At the RPBE level, tantalum replacing iron at the pure edge (1/2)⟨111⟩ dislocation in Fe (Im-3m) (b = 1/2⟨111⟩, ξ ∥ ⟨112⟩, (110) glide plane, defect repeated periodically every 7.0 Å along the line) (remark: functionals differ widely in iron) shows a m_Hirshfeld(Ta) in the bulk of 0.58 Bohr magnetons.

At the r²SCAN+rVV10 level, lone tantalum adatom on suspended monolayer 1H-MoTe2 with one oxygen dopant replacing an Te atom of the upper face (at the saddle point for penetration through the sheet) (remark: the spin state depends on the k-mesh; the top is a crossing of two electronic states; the path crosses beside the opening) shows a local magnetic moment on the Ta atom from Hirshfeld partitioning of 1.43 Bohr magnetons and a N↑ − N↓ of 1 Bohr magnetons.